First-principles data

Hf$_{0.5}$Zr$_{0.5}$O$_2$ in the tetragonal P42/nmc structure with Be replacing 6.25% of the cations, charge-balanced by vacancies on 3.12% of the O sites, stress-free, Hf$_{15}$Zr$_{15}$Be$_2$O$_{62}$ SQS supercell, one configuration by GGA-PBEsol (remark: the same calculation in r2SCAN+rVV10 missed its lab check) -> E − E_Pca2_1 -11.9 meV per formula unit
reaction Ni(dmap)* → Ni* + dmap* on Ni(111), dmap: 1-dimethylamino-2-propoxide by r2SCAN+rVV10//rev-vdW-DF2 (remark: this method puts whole depositions too far uphill) -> reaction energy E$_{rxn}$, non-interacting separate adsorbates 0.21 eV
polar Pca2₁ Hf$_{0.5}$Zr$_{0.5}$O$_2$ containing Pb on 3.12% of cation sites together with compensating O-site vacancies on 1.56% of O sites, stress-free, Zr$_{16}$Hf$_{15}$PbO$_{63}$ SQS supercell, one configuration by r2SCAN+rVV10 -> volume per cation 33.69 Å3, average anion off-centring along the polar direction, relative to the fluorite sites 0.285 angstrom
aluminum (Fm-3m, cubic), Ag_Al at the 1/2⟨110⟩ edge dislocation, slip vector 1/2⟨110⟩ on (111), line sense along ⟨112⟩, one defect per 9.8 Å of dislocation length by GGA-PBEsol (remark: the same calculation in r2SCAN missed its lab check; may be wrong, to judge by measurements) -> binding energy to the dislocation (positive = attractive) 0.05 eV
ZB gallium arsenide, interstitial Mo (Mo$_{i}$), electrically neutral by r²SCAN -> on-site IFC of Mo (isotropic) 11.0 eV/Å²
a-InGaZnO$_4$ (cooling rate 3 K/ps), Ga atom (bonded to 4 O; 3.58 Å from the defect) at interstitial H (charge -1; as H on metal; nearest metals In at 1.8 Å, Zn at 1.9 Å, Zn at 2.1 Å, Zn at 2.3 Å and In at 3.2 Å) by LAK on r2SCAN geometries (remark: such values missed their lab check; a learned potential made the glass; usually not the lowest form at this charge; includes a lasting rearrangement of the glass) -> ⁷¹Ga quadrupolar coupling constant C_Q 17.1 MHz
wet-etch step in which HF and H$_3$O⁺ in water jointly break the Y-O bond of the Y$_2$O$_3$ cluster model YF$_2$(H$_2$O)-OY(OH)$_2$(H$_2$O), 1 M pre-complexed etchant, +3 explicit H2O, new metal-ligand bond forms first by PBE0-D3(BJ)/SMD//B3LYP-D4 (remark: this method missed its lab check; includes the metal's uptake of water; the metal may hold too few waters; forms with a further bridge, which can be much lower, were left out) -> G(reactant complex) − G(separated reactants) at 25 °C -151.3 kJ/mol, ΔG of TS1 for Y-F bond formation at 25 °C with respect to the separate reactants -133.7 kJ/mol, ΔG(INT) relative to isolated reactants (bond unbroken, new metal-bound group other than H₂O, T = 25 °C) -182.0 kJ/mol, Gibbs energy of the Y–O cleavage transition state (TS2) at 25 °C measured from the reactants at infinite separation -150.2 kJ/mol, Gibbs free energy change from the separated reactants to the product complex at 25 °C -158.7 kJ/mol
a-Ga-Zn-O (cation ratio Ga:Zn = 1:1), O atom (neighbours Ga at 1.86 Å (which has 3 O), Zn at 1.90 Å (4 O), Zn at 1.94 Å (5 O); 2.87 Å from the defect) at an O vacancy (charge +1; the missing O was bonded to 2 Ga and 1 Zn; nearest metals Ga at 1.6 Å, Zn at 2.6 Å, Ga at 2.7 Å, Ga at 3.1 Å and Zn at 3.2 Å) by r²SCAN (remark: not checked against measurements; a learned potential made the glass; this form is never the stable one in HSE06) -> ¹⁷O a$_{iso}$ -64.8 MHz, ¹⁷O hyperfine tensor eigenvalue closest to zero -53.0 MHz, ¹⁷O hyperfine coupling A$_{yy}$ (intermediate-magnitude principal value) -53.2 MHz, largest-magnitude principal value of the ¹⁷O hyperfine tensor -88.0 MHz